r2SCAN meta-GGA run on orthorhombic As2 Pt1 Sr2 [Immm] finished: magnetic moment = 0.00 μB/atom
r²SCAN+rVV10 run on monoclinic Bi1 Na1 Se2 [C2/c] finished: magnetic moment = 0.00 μB/atom
r2SCAN meta-GGA run on cubic Al1 Be3 Rh4 [Im3̄m] finished: magnetic moment = 0.00 μB/atom
optB86b-vdW run on tetragonal Ba2 Ga1 N2 [I4/mmm] finished: magnetic moment = 0.00 μB/atom
r2SCAN meta-GGA run on hexagonal B4 Mo1 [P6₃/mmc] finished: magnetic moment = 0.00 μB/atom
r²SCAN+U run on monoclinic K2 O9 Ti4 [C2/m] finished: magnetic moment = 0.00 μB/atom
HSE06 hybrid DFT run on calcite-type FeBO₃ finished: magnetic moment = 0.00 μB/atom
vdW-DF-cx run on LuSe2 [P21/c] finished: magnetic moment = 0.00 μB/atom
DFT (PBEsol) run on hexagonal Al1 C3 Zr3 [P6₃/mmc] finished: magnetic moment = 0.00 μB/atom
DFT (PBEsol) run on ThZrRu2 [Fm-3m] finished: magnetic moment = 0.00 μB/atom
r2SCAN meta-GGA run on hexagonal Ge1 Mn2 [P6₃/mmc] finished: magnetic moment = 0.00 μB/atom
DFT (PBEsol) run on YHg2 [P-62m] finished: magnetic moment = 0.00 μB/atom
r2SCAN meta-GGA run on rhombohedral Hf6 N7 Nb1 [R3̄] finished: magnetic moment = 0.00 μB/atom
r2SCAN meta-GGA run on LaTa3O6 [P63/mcm] finished: magnetic moment = 0.00 μB/atom
r²SCAN+D4 run on tetragonal Br1 O1 Tm1 [P4/nmm] (remark: 4f moments left out) finished: magnetic moment = 0.00 μB/atom
r2SCAN meta-GGA run on hexagonal Ga2 Ir2 Li1 Sn1 [P6₃/mmc] finished: magnetic moment = 0.00 μB/atom